the reaction BH* → B* + H* on Co(0001)
functional: RPBE//rev-vdW-DF2
activation barrier from the adsorbed reactant: 0.84 eV

an isolated pair of neutral Ga and Lu atoms, lowest electronic state found, classical scattering by the repulsive part of the potential, by centre-of-mass energy
functional: scalar-relativistic CCSD(T)
remark: not checked against measurements; less sure, as one determinant describes the pair poorly
momentum-transfer cross section (at 100 eV): 4.47 Å²

niobium (Im-3m, #229), freestanding [111]-oriented nanowire, 1.24 nm in diameter,, temperature 300 K, axial current flow, 19 atoms in the 1D unit cell
functional: PBEsol + non-self-consistent spin-orbit coupling on rescaled r2SCAN geometries
remark: not checked against measurements; functionals differ widely on its moments
ballistic conductance (Fermi level shifted by -0.2 eV): 16.8 G₀
ballistic conductance (Fermi level shifted by -0.1 eV): 16.4 G₀
ballistic conductance (Fermi level shifted by +0.1 eV): 15.2 G₀
ballistic conductance (Fermi level shifted by +0.2 eV): 15.1 G₀

PH₃ on unpassivated, bare Ru(0001), non-dissociative adsorption, θ = 0.99 nm⁻²
functional: RPBE
remark: at best metastable, as a reacted form is lower in r2SCAN+rVV10
shortest bond from adsorbate P to surface Ru: 2.32 Å

amorphous La₂O₃ on an amorphous SiO₂ substrate, Si atom (bonded to 4 O at 1.61 to 1.66 Å; 0.5 Å into the amorphous La2O3 from the interface) in a stack
functional: HSE
remark: one small model of the interface
intrinsic-atomic-orbital (IAO) charge of Si (ground state): 1.69 e

4H-silicon carbide (P6₃mc, #186), carbon–arsenic defect pair (Cᵢ–As_Si), 4H polytype, charge 0, spin 1/2, on the hexagonal site of Si, about Cs symmetry, nucleus: C with 1 C at 1.40 Å, 1 As at 1.77 Å and 3 Si at 1.98 to 2.22 Å, part of the defect and with the most spin
functional: DD-PBE0 on HSE06 geometries
isotropic ¹³C hyperfine coupling a: 36.4 MHz
axial ¹³C hyperfine coupling b (A∥ = a + 2b): 44.0 MHz
net spin on the atom (in its Voronoi cell): 0.468 electrons

gaseous ZnBr2, 10 Pa in 100 Pa of N2
functional: unimolecular rate theory on ωB97M-V//PBE0-D3(BJ)
remark: this method missed its lab check on main-group rates
log10 of an upper bound on the total one-step unimolecular decomposition rate in s⁻¹ (100 °C): -39.3
log10 of an upper bound on the total one-step unimolecular decomposition rate in s⁻¹ (200 °C): -28.7
log10 of an upper bound on the total one-step unimolecular decomposition rate in s⁻¹ (300 °C): -21.9
log10 of an upper bound on the total one-step unimolecular decomposition rate in s⁻¹ (400 °C): -17.1

electron-impact dissociative attachment of ClNO₂ gas forming ClNO and O⁻
functional: CCSD(T)//ωB97X-D3(BJ)
remark: not checked against measurements
thermochemical threshold energy at 0 K: 1.50 eV

amorphous InGaZnO4 of low density (4.75 g/cm³), O atom (bonded to 2 In and 1 Zn at 1.87 to 2.10 Å), defect-free, quenched sample 7
functional: HSE06 on r2SCAN geometries
remark: such values missed their lab check; a learned potential made the glass
quadrupole coupling C_Q of ¹⁷O: 4.95 MHz

tris(N,N'-diisopropylformamidinato)indium adsorbed on bare Cu(111), coverage 0.67 per nm², intact
functional: r2SCAN+rVV10
net Bader charge on the adsorbate: -0.01 e
work function change on adsorption: -0.93 eV

ionizing collision of an electron with a free GaH molecule yielding Ga + H⁺ + 2e
functional: PBE0-D3(BJ)//ωB97X-D3(BJ)
remark: not checked against measurements
thermochemical threshold energy at 0 K: 16.32 eV

bare Ru(0001) versus hydroxylated monoclinic ZrO2(-111), with 4.5 bridging OH per nm², initial uptake of bis(ethylcyclopentadienyl)ruthenium after the inhibitor butylphosphonic acid (100 Pa; a layer with a one-molecule gap in each cell wherever it stays), precursor at 10 Pa
functional: transition-state theory on optB88-vdW//r2SCAN+rVV10 (no better than guessing on published processes)
remark: r2SCAN+rVV10 missed its lab check on sticking probabilities; first steps on ideal surfaces, not a film's selectivity; the limits are for a further step that takes 1 s or no time; this approach missed its lab check on selectivity; uptake on Ru(0001) is rough; uptake on ZrO2 is rough
lower limit of log10 of the uptake rate on Ru(0001) over that on ZrO2 (150 °C): -18.1
upper limit of log10 of the uptake rate on Ru(0001) over that on ZrO2 (150 °C): 6.7